Calculated properties

| crystal | space group | system | functional | remark | result |
|---|---|---|---|---|---|
| Si (silicon) | #227 | Si-site Mg impurity at the 90-degree Shockley partial dislocation, Burgers vector 1/6⟨112⟩, line along ⟨110⟩, glide plane (111), core structure: glide set, with the double-period reconstruction, one defect per 15.4 Å of line | dielectric-dependent r²SCAN hybrid on r²SCAN geometries | the same calculation in r2SCAN missed its lab check | defect–dislocation binding energy at midgap EF, q = 0 at the core and q = -1 in the bulk, positive for attraction 1.13 eV |
| gaseous ScCl3(OH2) | - | name: aquatrichloroscandium | r²SCAN-D4//ωB97X-D3(BJ) | not checked against measurements | ionization energy without geometry relaxation 10.33 eV; adiabatic ionization energy 9.97 eV; VEA 0.68 eV; EA_adiab 0.98 eV; VDE (anion) 1.71 eV |